DFT results

Q: What does r²SCAN give for the (40-1) surface of Ge₂Pd₈Si in C2/m?
A: The work function is 4.58 eV.

Task: estimate the r²SCAN result for the (110) surface of HfAu2 in I4/mmm.
Answer: work function 4.50 eV

Task: estimate the r²SCAN result for the (100) surface of Cu₇Ga₃La₂ in P2/m.
Answer: work function 3.79 eV

Q: What does r2SCAN+rVV10 give for the (010) surface of ZrPt in Cmcm?
A: The work function is 3.86 eV.

Task: estimate the r²SCAN result for the (11-2) surface of ordered TiGe₀.₅Si₀.₅ in P2₁/m.
Answer: work function 4.11 eV

Task: estimate the GGA-PBEsol result for the (331) surface of fcc Cu.
Answer: work function 4.56 eV
Experimentally, Cu (Fm-3m) has a work function of 4.65 eV (clean metal electrode).

Task: estimate the r²SCAN result for the (101) surface of CuMgSb in Pnma.
Answer: work function 3.42 eV

Task: estimate the GGA-PBEsol result for the (10-3) surface of Sc6CP2 in P21/c.
Answer: work function 3.35 eV